Calculated properties

## monoclinic ordered Fe₂Ga₂Si₀.₅Ge₀.₅ [C2/m]
hybrid DFT (HSE06) results
remark: not the ground state
calculated band gap Eg: 0.0 eV